First-principles data

a (10-14) grain boundary in Ru, second form, with O in hole 2 and C in hole 3 and C for its tight atom by r²SCAN => E_seg per defect -1.33 eV, specific grain-boundary energy -0.383 J/m2, grain boundary excess volume 0.739 angstrom
Σ5(310) GB in Cu with interstitial C at site 1 and substitutional C at the expanded site by PET-MAD (a learned potential) => E_seg per defect -0.811 eV, specific grain-boundary energy -0.341 J/m2, grain boundary excess volume 1.05 angstrom
Σ5(310) boundary in Cu with O segregated interstitially at both position 1 and position 2 by r²SCAN => E_seg per defect -1.32 eV, specific grain-boundary energy -1.13 J/m2, grain boundary excess volume 1.27 angstrom
Σ17(410) grain boundary in W (structure 2) with B at interstitial site 2 by PET-MAD (a learned potential) => E_seg per defect -4.22 eV, grain boundary excess volume 0.375 angstrom
S-doped Cu Σ7(123) GB (interstitial position 1, 2-fold supercell) by PET-MAD (a learned potential) => E_seg per defect -0.62 eV, specific grain-boundary energy 0.72 J/m2, grain boundary excess volume 0.567 angstrom
a Σ5(210) grain boundary in Co with P in hole 1 and H in hole 3 and H for its tight atom by PET-OMATPES (a learned potential) => E_seg per defect -0.451 eV, specific grain-boundary energy -0.0725 J/m2, grain boundary excess volume 1.50 angstrom
Rh Σ11(113) GB with P substituted at its most open site by r²SCAN (VASP, on a learned potential's structure, coarse mesh) => E_seg per defect -0.882 eV, specific grain-boundary energy -0.687 J/m2
(11-23) ruthenium grain boundary (form 2) containing a monovacancy on the spacious lattice site by r²SCAN (VASP, on a learned potential's structure, coarse mesh) => E_seg per defect -0.515 eV, specific grain-boundary energy 3.41 J/m2
(10-11) grain boundary in Ru with interstitial C at site 1 by PET-MAD (a learned potential, grain ang: 20, relaxed ang: 14) => E_seg per defect -0.457 eV, specific grain-boundary energy -0.158 J/m2, grain boundary excess volume 0.438 angstrom
Σ13(320) grain boundary in copper with interstitial carbon at site 1, interstitial oxygen at site 3 and another carbon atom replacing the host atom at the roomy site by PET-MAD (a learned potential) => E_seg per defect -0.894 eV, grain boundary excess volume 1.47 angstrom
Mo Σ3(112) grain boundary with S substituted at the loose site (2× supercell) by r²SCAN => E_seg per defect -1.05 eV, specific grain-boundary energy -0.0113 J/m2, grain boundary excess volume 0.588 angstrom, GB resistance-area product (RA) 1.129 fΩ m²
Mo Σ11(332) grain boundary with O at interstitial sites 1 and 2 by PET-MAD (a learned potential) => E_seg per defect -2.60 eV, grain boundary excess volume 0.510 angstrom
F-doped W Σ7(123) GB (interstitial position 1, 2-fold supercell) by PET-MAD (a learned potential) => E_seg per defect -3.37 eV, grain boundary excess volume 0.442 angstrom
Σ27(552) grain boundary in Mo, second form, with its tight atom taken out by PET-MAD (a learned potential) => E_seg per defect -2.89 eV, specific grain-boundary energy 1.98 J/m2, grain boundary excess volume 0.239 angstrom
co-doped Ru (20-21) grain boundary (O at interstitial position 1, C at interstitial position 3, F on the large-volume substitutional site) by r²SCAN (our DFT code, relaxing) => E_seg per defect -1.72 eV, grain boundary excess volume 1.18 angstrom, GB resistance-area product (RA) 1.120 fΩ m²
(20-21) grain boundary in Ru with interstitial O at site 1 by PET-MAD (a learned potential) => E_seg per defect -1.10 eV, specific grain-boundary energy 0.0908 J/m2, grain boundary excess volume 0.366 angstrom